DFT results

Cu<sub>2</sub>GeS<sub>4</sub>Zn [Ama2, no. 40], (001) in-plane biaxial strain of -3%
functional: HLE17
remark: doubtful: the result may owe much to the strain of another method's geometry
onset energy of strong light absorption (abs. coeff. 10/μm): 2.044 eV
reflectance at 589 nm: 24.34 %
refractive index n (λ = 589 nm): 2.838
extinction coefficient k at 589 nm: 0.522
refractive index n (λ = 193 nm): 2.681
extinction coefficient k at 193 nm: 1.245
measured: unstrained Cu2GeS4Zn (phase not stated): refractive index = 2.65 (at 886 nm, at photon energy 1.4 eV)

trigonal ordered Mg$_2$Zn$_{0.5}$Hg$_{0.5}$As$_2$ [P3m1], uniaxial strain ∥ [0001]: -4.5%
functional: HSEsol
onset energy of strong light absorption (abs. coeff. 10/μm): 1.796 eV
reflectance at 589 nm: 40.46 %
refractive index n (λ = 589 nm): 4.237
extinction coefficient k at 589 nm: 1.020
refractive index n (λ = 193 nm): 1.229
extinction coefficient k at 193 nm: 2.646

cubic FrKGaAgCl$_6$ [F$\bar{4}$3m], same cell size and shape as FrKScAgCl$_6$
functional: TM
onset energy of strong light absorption (abs. coeff. 10/μm): 3.208 eV
reflectance at 589 nm: 13.08 %
refractive index n (λ = 589 nm): 2.129
extinction coefficient k at 589 nm: 0.080
refractive index n (λ = 193 nm): 2.100
extinction coefficient k at 193 nm: 0.561

rhombohedral Ag$_2$MnTeO$_6$ [R3]
functional: DFT (PBEsol)
onset energy of strong light absorption (abs. coeff. 10/μm): 1.569 eV
reflectance at 589 nm: 33.61 %
refractive index n (λ = 589 nm): 2.932
extinction coefficient k at 589 nm: 1.485
refractive index n (λ = 193 nm): 1.786
extinction coefficient k at 193 nm: 0.930